{"formula": "ordered Hg₀.₄Cd₀.₆Te", "sg": "R3m", "case": "biaxially strained by +2% in the (11-20) plane", "xc": "r²SCAN", "volume [Å³/atom]": 36}